According to HSE06, ordered ZnS₀.₅Se₀.₅ (space group P3m1) has a calculated E_gap of 2.62 eV. At the PBEsol level, Ga3Al3P5As (space group P3m1) (+0.5% biaxial strain in the (0001) plane) shows a volume per atom of 20.8 Å^3/atom.